Simulation summary

According to LDA, HfNbN2 (space group P-6m2) (at 10 GPa) has a DOS near E$_{F}$ (about ±0.2 eV) of 0.322 states/eV per atom and an average Fermi velocity of 4.877 10⁵ m/s.

According to PBE, Si$_{4}$GeC$_{3}$ (space group No. 215) (biaxially strained by -2% in the (110) plane) has a DOS near E$_{F}$ (about ±0.2 eV) of 0.118 states/eV per atom and a mean in-plane stress σ$_{∥}$ (positive = tensile) of -7.378 GPa.